Simulation summary

- HfGe4SiN8 (R3m): GLLB-SC computed smallest direct gap 3.136 eV
- CdPbSTe (R3m): LDA volume 25.5 Å³/atom
- ordered Si0.5Sn0.5 (#44): PBE elastic Debye temperature 278.1 K
- ordered Sn0.5Ge0.25Si0.25 (#11): LDA formation energy 0.07 eV/atom
- Ba2ZrRuO6 (P4/mmm): SevenNet-0 (machine-learned potential) (remark: not the ground state) elastic constant C44 68.19 GPa, Poisson's ratio (Hill average) 0.290, longitudinal speed of sound in a polycrystal 6.180 km/s, transverse speed of sound in a polycrystal 3.363 km/s, elastic Debye temperature 458.1 K
- ordered Hf0.5Zr0.5 (#221): PET-OMat-S (machine-learned potential) energy relative to the CuPt type structure 87.06 meV/atom
- BiCoMn2O6 (#36): r2SCAN magnetic moment 0.40 μB/atom
- Na5AuO2S (P4/mmm): PBE hole mass (harmonic mean over directions) 1.469 m_e
- InS, sheet: PBE hole mass (harmonic mean over directions) 0.570 m_e
- GaIn3S2Te2 (#156), biaxially strained by +0.75% in the (0001) plane: PBE+D3(BJ) electron effective mass 0.09 m_e
- Y2Hf2O5Se2 (I4/mmm), at 4 GPa: PBEsol computed band gap 1.89 eV
- MoN2Ti (#187): PET-MAD-S 1.6 (machine-learned potential) volume 9.6 Å³/atom
- MgO7Zn6 (#160), +3% equibiaxial strain in (0001), other strain components zero: SevenNet-0+D3(BJ) (machine-learned potential) energy relative to the unstrained cell 19.94 meV/atom, mean in-plane stress, positive in tension 8.300 GPa
- HgTe6Zn5 (#8), -3% equibiaxial strain in (100), other strain components zero: r2SCAN computed band gap 1.47 eV
- CaO4Sn3, two-dimensional (2D) nanosheet, +2% in-plane biaxial strain: PET-MAD-S 1.6+D3(BJ) (machine-learned potential) energy relative to the unstrained cell 5.617 meV/atom, mean in-plane stress, positive in tension 1.163 N/m
- Ge2PbSi (#160): PBEsol density of states within about 0.2 eV of the Fermi level 0.161 states/eV per atom, mean Fermi velocity 6.126 10⁵ m/s
- MoSe8Ta2W (#156), uniaxially strained by +1.5% along [11-20]: LDA density of states within about 0.4 eV of the Fermi level 0.358 states/eV per atom
- Ho2NiB10 (Pbam): PBE formation energy -0.50 eV/atom
- BiIW (#187): LDA (VWN) density of states within about 0.2 eV of the Fermi level 0.959 states/eV per atom
- BaCoO3Sr (#44), under an applied pressure of 3 GPa: PBEsol lattice constant a 3.749 Å, lattice constant b 3.752 Å, lattice constant c 12.62 Å, density 6.209 g/cm³, mean distance to the nearest neighbour 2.119 Å, mean distance from the Co site to its 4 nearest neighbours 1.892 Å
- Si6TaTiV (#3), uniaxially strained by +2% along [010]: revTPSS density of states within about 0.2 eV of the Fermi level 0.311 states/eV per atom
- Zr (zirconium) (#225): MACE-MPA-0 (machine-learned potential) energy relative to the bcc structure -54.14 meV/atom
- Cl2GeLa2 (#166): MACE-MPA-0+D3(BJ) (machine-learned potential) lowest optical phonon at the zone centre (negative if imaginary) 67.20 cm⁻¹
- Hg2P2Pb (#115): LDA elastic constant C33 124.0 GPa, elastic constant C44 11.99 GPa
- ZnSiP2 (zinc silicon phosphide) (#156): PBE density 3.298 g/cm³, mean distance to the nearest neighbour 2.267 Å, lattice constant a 3.791 Å, lattice constant c 6.288 Å, mean distance from the Zn site to its 4 nearest neighbours 2.337 Å [observed: ZnSiP2 (I-42d): density = 3.35 g/cm³ (298 K, pycnometry)]
- AlBi2FeO6 (#146): PBE density 8.077 g/cm³, mean distance to the nearest neighbour 2.005 Å, lattice constant a 5.540 Å, lattice constant c 13.85 Å, mean distance from the Al site to its 6 nearest neighbours 1.953 Å
- K2HfF6 (potassium hexafluorohafnate) (#15): PBEsol shortest distance from Hf to its first shell of neighbours 2.027 Å, longest distance from Hf to its first shell of neighbours 2.184 Å
- cubic perovskite cesium germanium bromide: PBE volume 35.6 Å³/atom
- NiRhCuAl (F-43m): PBE volume 12.7 Å³/atom
- RuNbS4, sheet: revPBE density of states within about 0.2 eV of the Fermi level 0.322 states/eV per atom
- schafarzikite-type NiO4Sb2: PBE+U formation energy -1.63 eV/atom
- Ga6AsSb5 (Cm): PBEsol lattice constant a 14.16 Å, lattice constant b 4.275 Å, lattice constant c 12.07 Å, density 5.533 g/cm³, mean distance to the nearest neighbour 2.582 Å, β of the conventional cell 115.2 °